According to RPBE, VYO4(1 1 0) surface (space group #141) (10.1-Å-thick slab) (remark: doubtful: it includes the strain energy of another functional's geometry) has a surface energy per unit area of 0.50 J/m^2. Experimentally, Co (Fm-3m) has a mean surface energy of 2.282 J/m² (high temperature, near melting point). According to MEAM (force field), the (001) surface of Co (space group Fm-3m) (7.0 Å film) has a surface energy per unit area of 2.10 J/m^2. According to DFT-PBE, ordered Cs0.5K0.5Br(11-20) surface (space group #166) (7.5-Å-thick slab) has a surface energy per unit area of 0.18 J/m^2. At the DFT (LDA) level, HfP(0 0 1) surface (space group #225) (10.5-Å-thick slab) (remark: doubtful: it includes the strain energy of another functional's geometry) shows a surface energy per unit area of 1.15 J/m^2. At the RPBE level, Fe2WHf(1 1 0) surface (space group #123) (8.5-Å-thick slab) (remark: doubtful: it includes the strain energy of another functional's geometry) shows a surface energy per unit area of 1.89 J/m^2. At the optB88-vdW level, Tl2Au(1 0 1) surface (space group #140) (6.8-Å-thick slab) (remark: doubtful: it includes the strain energy of another functional's geometry) shows a surface energy per unit area of 0.57 J/m^2. According to PET-OMAD-S (machine-learned potential), FeB-type ZrSi(1 0 0) surface (10.5-Å-thick slab) has a surface energy per unit area of 2.37 J/m^2. At the optB88-vdW level, ordered W0.5Mo0.5Si2(1 0 0) surface (space group #12) (7.9-Å-thick slab) (remark: doubtful: it includes the strain energy of another functional's geometry) shows a surface energy per unit area of 2.31 J/m^2. At the PET-OMat-S (machine-learned potential) level, C49 ZrSi2(0 0 1) surface (11.0-Å-thick slab) shows a surface energy per unit area of 1.52 J/m^2. According to DFT (LDA), α-quartz GeO2(0001) surface (space group #154) (5.8-Å-thick slab) (remark: doubtful: it includes the strain energy of another functional's geometry) has a surface energy per unit area of 1.79 J/m^2. At the DFT-PBE level, the (11-20) surface of CoAg (space group P-6m2) (8.1 Å film) shows a surface energy per unit area of 0.88 J/m^2. At the DFT-r2SCAN level, NiPdSi2(0 1 0) surface (space group #31) (10.7-Å-thick slab) shows a surface energy per unit area of 1.78 J/m^2.